Al1 Cs1 P2 S6 Te1 (space group C2) / r2SCAN+rVV10 shifted to the HSE06 gap / direct-transition absorption onset at α = 1 × 10⁴ cm⁻¹: 3.08 eV / calculated absorption onset relative to the band gap: 0.21 eV / direct-transition absorption onset at α = 10 × 10⁴ cm⁻¹: 3.22 eV / α_dir(589 nm): 0.00 per μm / photovoltaic efficiency limit of a 0.5 μm film from direct optical transitions: 3.3 %